- 2-atom Mo cluster on TiN(111) capped by 1 ML F occupying the N sites of the following layer, most stable structure located, not reacted with the substrate: DFT-PBEsol (remark: the same calculation in r2SCAN+rVV10 missed its lab check; rests on an intact structure that is metastable against reacting with the surface; an idealized termination) energy released per atom when isolated adatoms aggregate into the cluster (positive if exothermic) 2.33 eV, E_detach (one atom to an isolated adatom) 4.67 eV, per-atom energy with the bulk metal as zero 4.73 eV, E_b/n relative to isolated gas-phase atoms (positive = bound) 2.39 eV
- Sn2 cluster on Cu(111), most stable structure located, not reacted with the substrate: RPBE (remark: the same calculation in r2SCAN+rVV10 missed its lab check) energy released per atom when isolated adatoms aggregate into the cluster (positive if exothermic) 0.17 eV, E_detach (one atom to an isolated adatom) 0.33 eV, E_b/n relative to isolated gas-phase atoms (positive = bound) 3.00 eV
- Ir_2 adsorbed on pristine rutile TiO2(110), most stable structure located, not reacted with the substrate: HSE06+D3(BJ)//r²SCAN+rVV10 (remark: the same calculation in r2SCAN+rVV10 missed its lab check; depends on the slab's thickness) energy released per atom when isolated adatoms aggregate into the cluster (positive if exothermic) 1.31 eV, E_detach (one atom to an isolated adatom) 2.63 eV, E_b/n relative to isolated gas-phase atoms (positive = bound) 3.73 eV
- a 2-atom Co cluster on bare cubic TaN(100), distorted, lowest form found, unreacted with the surface: RPBE (remark: the same calculation in r2SCAN+rVV10 missed its lab check; a soft, vacancy-free slab, unlike the real crystal) energy released per atom when isolated adatoms aggregate into the cluster (positive if exothermic) 0.32 eV, E_detach (one atom to an isolated adatom) 0.63 eV, per-atom energy with the bulk metal as zero 1.52 eV, E_b/n relative to isolated gas-phase atoms (positive = bound) 2.83 eV